## LiPdPtBe in F-43m
r2SCAN results
intrinsic resistivity at 300 K: 4 micro-ohm cm

## LiAg3 in I4/mmm
PBEsol results
intrinsic resistivity at 300 K: 3 micro-ohm cm

## CaGa2 in P6_3/mmc
r2SCAN results
intrinsic resistivity at 300 K: 31 micro-ohm cm

## Sc2TiB4H2 in R-3m
r2SCAN results
intrinsic resistivity at 300 K: 18 micro-ohm cm

## Li2Pd in P-3m1
r2SCAN results
intrinsic resistivity at 300 K: 6 micro-ohm cm

## YGa2Si2 in P-3m1
PBEsol results
intrinsic resistivity at 300 K: 16 micro-ohm cm

## LiCu in R-3m
PBEsol results
intrinsic resistivity at 300 K: 6 micro-ohm cm

## δ1-molybdenum mononitride
PBEsol results
intrinsic resistivity at 300 K: 18 micro-ohm cm